Computed values

1. tetragonal Hg1 S3 Se2 Zn4 [I4̄m2]: PET-MAD-S 1.6 (machine-learned potential) C44 34.80 GPa, VRH Poisson's ratio 0.320, isotropic aggregate V_P 4.345 km/s, aggregate shear-wave velocity V_S 2.235 km/s, Debye temperature derived from elastic moduli 265.9 K
2. Mg2AlSbN4 [Pmn21], +1.5% uniaxial strain along [001], other dimensions held: HSE06 calculated E_g^dir 3.046 eV, harmonic mean of the directional hole effective masses 1.271 m0, energy relative to the unstrained structure 2.153 meV per atom, uniaxial normal stress (compression negative) 3.854 GPa
3. monoclinic Ag2 Bi1 La1 S4 [P2/m]: MACE-MPA-0 (machine-learned potential) atomic volume 23.2 A^3/atom
4. hexagonal Co6 Ge4 Si1 Sn1 [P6/mmm]: MACE-MPA-0 (machine-learned potential) atomic volume 14.0 A^3/atom
5. Ta [Cccm]: HSE06 average DOS within approximately ±0.2 eV of the Fermi level 0.635 states/eV per atom
6. orthorhombic Ba2 Bi1 O9 Sc1 Sn2 [Cmmm]: HSE06 calculated E_g^dir 3.703 eV, median photon energy hν for optical transitions 8.323 eV
7. orthorhombic antiperovskite Sr₃SiO: r2SCAN average electron effective mass 0.19 m0
8. tetragonal Co4 Pd4 Pt1 Ru4 [I4/m]: PET-OMat-S (machine-learned potential) (remark: without LO-TO splitting) maximum zone-center phonon frequency (no LO-TO splitting) 238 cm-1
9. trigonal N3 Nb1 Ta1 Ti1 [P3m1]: AM05 average DOS within approximately ±0.2 eV of the Fermi level 0.441 states/eV per atom
10. orthorhombic P1 Pt3 Sr4 [Pmm2]: r2SCAN lattice parameter along the a axis 4.410 Å, b-axis lattice constant 4.423 Å, cell length c 11.00 Å, theoretical density 7.481 g cm⁻³, average nearest-neighbor distance 2.843 Å
11. tetragonal Al1 Cu3 Ir4 [I4/mmm]: LDA (VWN) average DOS within approximately ±0.2 eV of the Fermi level 1.347 states/eV per atom
12. tetragonal Al2 Au2 Y1 [I4/mmm]: r2SCAN+SOC ΔE_f -0.82 eV atom⁻¹